Compound	System	Functional	Remark	Spin density integrated over the atom's Voronoi cell [electrons]	s contribution to the site's PAW-sphere spin magnetisation [electrons]	PAW-sphere p spin population of the atom [electrons]	Integrated d spin density inside the atomic PAW sphere [electrons]
Si	defect pair of interstitial silicon and an indium substitutional (Siᵢ–In_Si), charge 0, spin 1/2, about Cs symmetry, nucleus: Si with 5 Si at 2.33 to 2.56 Å, 2.56 Å from the atom with the most spin, mean of 2 alike	DFT-HSE06	probably depends on the cell's size	0.029	0.004	0.004	0.003